Computed values

ωB97M-V//ωB97X-D3(BJ) gives the dissociation of gaseous AlOI⁺ into AlI and O⁺ (remark: not checked against measurements) a dissociation energy at 0 K of 8.59 eV.
PBE0-D3(BJ)//ωB97X-D3(BJ) predicts that the gas-phase dissociation GeCl2(PMe3) → GeCl(PMe3) + Cl (remark: not checked against measurements) has a bond dissociation energy at 0 K of 3.95 eV.
DFT (r2SCAN) gives the Lomer edge dislocation in CdTe [F-43m] (Burgers vector 1/2⟨110⟩, line along ⟨110⟩, glide plane (001), lowest core structure found, dipole array with cores 23 Å apart) (remark: not checked against measurements; the crystal between the cell's cores is strongly sheared) a lowest change in an atom's Voronoi volume from the bulk (at the Cd core) of -7.0 % and a highest change in an atom's Voronoi volume from the bulk (at the Cd core) of 17.9 %.
DFT (r2SCAN) predicts that wurtzite-type GaN with zinc substituted on 8.33% and germanium on 8.33% of the cation sites (stress-free, one quasi-random Ga40Zn4Ge4N48 cell) (remark: not checked against measurements) has an electromechanical coupling kt² of 1.2 %.